According to DFT-PBEsol, Ag5NiSn2 (space group Pmmn) has a formation enthalpy of 0.0 eV/atom.
At the DFT-PBEsol level, HfSrO2 (space group R3m) shows a formation enthalpy of -2.5 eV/atom.